According to DFT-r2SCAN, tetragonal CoMnCaSi$_2$ in I$\bar{4}$m2 has a mean net atomic charge of Ca from Bader analysis of 1.37 e, a mean net atomic charge of Mn from Bader analysis of 0.30 e, a mean net atomic charge of Co from Bader analysis of -0.43 e and a mean net atomic charge of Si from Bader analysis of -0.62 e. At the DFT-r2SCAN level, Cu2InSeS2 in Cc shows a mean net atomic charge of Cu from Bader analysis of 0.58 e, a mean net atomic charge of In from Bader analysis of 1.21 e, a mean net atomic charge of Se from Bader analysis of -0.73 e and a mean net atomic charge of S from Bader analysis of -0.82 e. At the DFT-r2SCAN level, tetragonal SnGaMg$_6$ in P4/mmm shows a mean net atomic charge of Mg from Bader analysis of 1.20 e, a mean net atomic charge of Ga from Bader analysis of -3.80 e and a mean net atomic charge of Sn from Bader analysis of -3.37 e. At the r2SCAN+rVV10 level, Cs2SbBr6Cl in Fm-3m shows a mean net atomic charge of Cs from Bader analysis of 0.89 e, a mean net atomic charge of Sb from Bader analysis of 1.63 e, a mean net atomic charge of Br from Bader analysis of -0.49 e and a mean net atomic charge of Cl from Bader analysis of -0.48 e. According to r2SCAN+U, CoMnO3 in C2/m has a mean net atomic charge of Co from Bader analysis of 1.43 e, a mean net atomic charge of Mn from Bader analysis of 1.98 e and a mean net atomic charge of O from Bader analysis of -1.14 e. At the DFT-r2SCAN level, orthorhombic Ga$_3$Rh$_2$Y$_3$ in Cmcm shows a mean net atomic charge of Y from Bader analysis of 1.64 e, a mean net atomic charge of Rh from Bader analysis of -1.44 e and a mean net atomic charge of Ga from Bader analysis of -0.68 e. At the r2SCAN+rVV10 level, WTe3 in P21/c shows a mean net atomic charge of W from Bader analysis of 0.68 e and a mean net atomic charge of Te from Bader analysis of -0.23 e. At the DFT-r2SCAN level, rhombohedral Zn$_2$Ni$_{15}$Ca$_2$ in R$\bar{3}$m shows a mean net atomic charge of Ca from Bader analysis of 1.37 e, a mean net atomic charge of Ni from Bader analysis of -0.22 e and a mean net atomic charge of Zn from Bader analysis of 0.30 e. At the DFT-r2SCAN level, cubic Pa$_2$F$_9$ in I$\bar{4}$3m shows a mean net atomic charge of Pa from Bader analysis of 3.22 e and a mean net atomic charge of F from Bader analysis of -0.72 e. At the DFT-r2SCAN level, orthorhombic Al$_3$Nb$_2$ in Fdd2 shows a mean net atomic charge of Nb from Bader analysis of 0.20 e and a mean net atomic charge of Al from Bader analysis of -0.14 e. According to r2SCAN+rVV10, RhGeTe4 in C2/m has a mean net atomic charge of Rh from Bader analysis of -0.17 e, a mean net atomic charge of Ge from Bader analysis of 0.36 e and a mean net atomic charge of Te from Bader analysis of -0.05 e. At the r2SCAN+rVV10 level, monoclinic InAgTl$_2$Br$_6$ in P2$_1$/c shows a mean net atomic charge of Tl from Bader analysis of 0.71 e, a mean net atomic charge of Ag from Bader analysis of 0.56 e, a mean net atomic charge of In from Bader analysis of 1.50 e and a mean net atomic charge of Br from Bader analysis of -0.58 e. According to DFT-r2SCAN, cubic Zn$_2$PdSc in Fm$\bar{3}$m has a mean net atomic charge of Sc from Bader analysis of 1.51 e, a mean net atomic charge of Pd from Bader analysis of -1.07 e and a mean net atomic charge of Zn from Bader analysis of -0.22 e. At the r2SCAN+U level, monoclinic MoBi$_3$O$_7$ in C2 shows a mean net atomic charge of Bi from Bader analysis of 1.97 e, a mean net atomic charge of Mo from Bader analysis of 2.64 e and a mean net atomic charge of O from Bader analysis of -1.22 e. At the DFT-r2SCAN level, Mo3CrGa2C2 in P3m1 shows a mean net atomic charge of Mo from Bader analysis of 0.83 e, a mean net atomic charge of Cr from Bader analysis of 1.04 e, a mean net atomic charge of Ga from Bader analysis of -0.28 e and a mean net atomic charge of C from Bader analysis of -1.49 e. According to DFT-r2SCAN, monoclinic Ga$_2$Pd$_4$Y$_2$La in C2/m has a mean net atomic charge of La from Bader analysis of 1.55 e, a mean net atomic charge of Y from Bader analysis of 1.66 e, a mean net atomic charge of Pd from Bader analysis of -1.14 e and a mean net atomic charge of Ga from Bader analysis of -0.16 e. At the r2SCAN+U level, monoclinic Mn$_2$ZnCuBa$_2$F$_{14}$ in C2/c shows a mean net atomic charge of Ba from Bader analysis of 1.76 e, a mean net atomic charge of Cu from Bader analysis of 1.44 e, a mean net atomic charge of Zn from Bader analysis of 1.55 e, a mean net atomic charge of Mn from Bader analysis of 2.03 e and a mean net atomic charge of F from Bader analysis of -0.76 e. According to DFT-r2SCAN, trigonal CoMg$_2$BaH$_8$ in P$\bar{3}$m1 has a mean net atomic charge of Ba from Bader analysis of 1.41 e, a mean net atomic charge of Mg from Bader analysis of 1.68 e, a mean net atomic charge of Co from Bader analysis of 0.03 e and a mean net atomic charge of H from Bader analysis of -0.60 e. At the DFT-r2SCAN level, tetragonal Pt$_7$ScSi$_2$ in I4/mmm shows a mean net atomic charge of Sc from Bader analysis of 1.74 e, a mean net atomic charge of Pt from Bader analysis of -0.71 e and a mean net atomic charge of Si from Bader analysis of 1.63 e. At the r2SCAN+rVV10 level, Fr2Pb2S3 in I213 shows a mean net atomic charge of Fr from Bader analysis of 0.80 e, a mean net atomic charge of Pb from Bader analysis of 0.86 e and a mean net atomic charge of S from Bader analysis of -1.11 e. At the DFT-r2SCAN level, Pd3Cu6Au in P21/m shows a mean net atomic charge of Pd from Bader analysis of -0.30 e, a mean net atomic charge of Cu from Bader analysis of 0.22 e and a mean net atomic charge of Au from Bader analysis of -0.44 e. At the DFT-r2SCAN level, ZrCuZnSn in Pmmm shows a mean net atomic charge of Zr from Bader analysis of 1.34 e, a mean net atomic charge of Cu from Bader analysis of -0.49 e, a mean net atomic charge of Zn from Bader analysis of -0.31 e and a mean net atomic charge of Sn from Bader analysis of -0.53 e. At the r2SCAN+rVV10 level, monoclinic In$_2$PbI$_8$ in C2/m shows a mean net atomic charge of Pb from Bader analysis of 1.01 e, a mean net atomic charge of In from Bader analysis of 1.15 e and a mean net atomic charge of I from Bader analysis of -0.41 e. At the r2SCAN+rVV10 level, orthorhombic AgAcRaTe$_3$ in Cmcm shows a mean net atomic charge of Ag from Bader analysis of 0.01 e, a mean net atomic charge of Ra from Bader analysis of 1.47 e, a mean net atomic charge of Ac from Bader analysis of 1.90 e and a mean net atomic charge of Te from Bader analysis of -1.13 e.